Simulation summary

low-density amorphous InGaZnO4 (4.75 g/cm³), Ga atom (bonded to 4 O; 3.18 Å from the defect) at an O vacancy holding one H (charge +1; as H on metal; the missing O was bonded to 1 In, 1 Ga and 1 Zn; nearest metals Zn at 1.8 Å, Ga at 2.2 Å, In at 2.2 Å, Ga at 3.2 Å and Zn at 3.7 Å) by LAK on r2SCAN geometries (remark: such values missed their lab check; a learned potential made the glass) -> quadrupole coupling C_Q of ⁷¹Ga 24.4 MHz
amorphous form of Ga2O3, Ga atom (bonded to 5 O; to 6 O without the defect; 2.90 Å from the defect) at interstitial H (charge -1; as a hydroxyl; nearest metals Ga at 2.6 Å, Ga at 2.6 Å, Ga at 2.8 Å, Ga at 2.8 Å and Ga at 2.9 Å) by LAK on r2SCAN geometries (remark: such values missed their lab check; a learned potential made the glass; metals trap two of the electrons, and in HSE06 such forms are almost never as stable as charge +1) -> quadrupole coupling C_Q of ⁷¹Ga -26.4 MHz
amorphous In-Ga oxide (In:Ga = 1:5), Ga atom (neighbours O at 1.88, 1.88 and 1.90 Å; H at 1.53 Å; nearest metal Ga at 2.93 Å; 1.53 Å from the defect) at interstitial H (charge -1; as H on metal; nearest metals Ga at 1.5 Å, Ga at 2.8 Å, Ga at 3.1 Å, Ga at 3.3 Å and In at 3.4 Å) by LAK on r2SCAN geometries (remark: such values missed their lab check; a learned potential made the glass; usually not the lowest form at this charge) -> quadrupole coupling C_Q of ⁷¹Ga -27.2 MHz, field-gradient asymmetry η 0.64
amorphous In-Ga-Zn oxide (In:Ga:Zn = 1:4:1), Ga atom (bonded to 4 O; 2.77 Å from the defect) at an O vacancy holding one H (charge -1; as H on metal; the missing O was bonded to 1 In and 2 Ga; nearest metals Ga at 1.5 Å, In at 1.6 Å, Ga at 2.3 Å, Ga at 3.3 Å and Zn at 3.6 Å) by HSE06 on r2SCAN geometries (remark: such values missed their lab check; a learned potential made the glass; metals trap two of the electrons, and in HSE06 such forms are almost never as stable as charge +1) -> quadrupole coupling C_Q of ⁷¹Ga 16.8 MHz
a-InGaZnO (In:Ga:Zn = 2:2:1), Ga atom (bonded to 4 O at 1.82 to 1.88 Å), quenched sample no. 2, free of defects by r2SCAN with semicore states (remark: such values missed their lab check; a learned potential made the glass) -> quadrupole coupling C_Q of ⁷¹Ga -15.0 MHz
a-InGaZnO (In:Ga:Zn = 1:3:2), Ga atom (bonded to 4 O at 1.81 to 1.91 Å), quenched sample no. 3, free of defects by r2SCAN with semicore states (remark: such values missed their lab check; a learned potential made the glass) -> quadrupole coupling C_Q of ⁷¹Ga 19.3 MHz
amorphous oxide of Ga and Zn in the atomic ratio 1:5, Ga atom (bonded to 4 O; 2.97 Å from the defect) at an O vacancy holding one H (charge +1; as H on metal; the missing O was bonded to 4 Zn; nearest metals Zn at 1.7 Å, Zn at 2.1 Å, Zn at 2.7 Å, Zn at 2.7 Å and Ga at 3.2 Å) by r2SCAN (remark: such values missed their lab check; a learned potential made the glass; the sign means little, as η is near 1) -> quadrupole coupling C_Q of ⁷¹Ga 17.6 MHz, field-gradient asymmetry η 0.98